Calculations on a surface Al atom (bonded to 5 O; 1.2 Å below the adsorbate-free surface's top heavy atom) beside reacted SiI4 (split into I3Si (on Al and O) and I (on Al)) on bare (0001) surface of α-Al2O3 (0.73 nm⁻² coverage) with HSE06 ΔSCF on r2SCAN+rVV10 geometries (remark: its lab check passed, but had no case like this; its calibration, in a metal, may not carry over; other products may be lower) yield an Al 2p3/2 BE (vs. E_vac of the adsorbate-free surface, one-point calibration to experiment) of 78.42 eV.